compound & symmetry & case & method & result \\
\hline
copper dialuminide & No. 140 & S$_{\mathrm{i}}$ center, lowest-energy site, S coordinated by 4 Al & r2SCAN & Bader charge of S -1.82 e; Bader volume of S 22.4 Å³ \\
carborundum & No. 216 & S_Si at the (111) extrinsic stacking fault, charge state 0 & r2SCAN & Bader charge of S (on the site nearest the fault plane) 0.27 e; distance from S to its nearest atom (on the site nearest the fault plane) 1.81 Å; Bader charge of S (far from the fault) 0.13 e; distance from S to its nearest atom (far from the fault) 1.801 Å; relaxation volume (far from the fault) 1.7 Å³ \\